{"formula": "SiOCH model surface of methylated a-SiO₂ (2.8 Si-CH₃/nm², 1.4 OH/nm²)", "case": "H2 adsorbed on a full inhibitor layer of methanesulfonic acid (bound by MeSO3H + OH* → CH3SO3* + H2O; 0.7 per nm²), 1.45 nm² cell", "xc": "r2SCAN+rVV10", "remark": "this method missed its lab check on layers' densities and losses; one patch of a glass that a learned potential made; the slab may have a lower form", "energy of molecular adsorption, with negative values meaning bound [eV]": -0.07}
{"formula": "amorphous HfO2 with 6.7 OH per nm²", "case": "1,2,4-triazole adsorbed, 1.19 nm² cell, gas at 10 Pa", "xc": "transition-state theory on ωB97M-V//r2SCAN+rVV10", "remark": "not checked against measurements; one patch of a glass that a learned potential made", "common logarithm of the fraction of sites occupied by the intact molecule at equilibrium at 250 °C, disregarding reactions": 0.0}
{"formula": "wurtzite CdS", "case": "Ta dopant on a Cd site, in the growth that favours it most, with chemical potentials relative to the elements of -0.75 eV for Ta and 0 eV for Cd", "xc": "r2SCAN+rVV10 with HSE06 band edges", "remark": "an unsure finite-size correction; not checked against measurements", "defect formation energy ΔHD,q (q = +3, EF = EV) [eV]": -1.80}
{"formula": "two-atom system of uncharged S and K in free space", "case": "lowest electronic state found, classical scattering by the repulsive part of the potential, by centre-of-mass energy", "xc": "scalar-relativistic PBE0", "remark": "not checked against measurements", "momentum-transfer cross section at 100 eV [Å²]": 3.40, "momentum-transfer cross section at 300 eV [Å²]": 1.96, "momentum-transfer cross section at 1000 eV [Å²]": 0.849, "momentum-transfer cross section at 3000 eV [Å²]": 0.367}